Simulation summary

Calculations on AsH₃ adsorbed on clean cubic TaN(100) (distorted) (intact molecule, surface coverage 0.65 nm^-2) with r²SCAN+rVV10 (remark: the thin slab distorts; the surface is metastable, as it has a lower form; at best metastable, as a reacted form is lower in r2SCAN+rVV10) yield a shortest bond length between an As atom of the adsorbate and an Ta atom of the surface of 2.71 Å and a largest-magnitude change in As-H bond length on adsorption (signed) of -0.008 Å.